crystal & symmetry & functional & theoretical direct gap Eg^dir [eV] \\
\hline
Cs2BaP2O7 & No. 14 & HSE & 6.60 \\